α-gallium nitride, platinum on the gallium site, charge +1, spin 1, about Cs symmetry, nucleus: Pt with 4 N at 1.99 to 2.11 Å, part of the defect and with the most spin by DD-PBE0 on HSE06 geometries (remark: transition-metal guests' couplings missed their lab check; the ground state is unsure; the orbital term is left out, and may be large) => axial ¹⁹⁵Pt hyperfine coupling b (A∥ = a + 2b) -168 MHz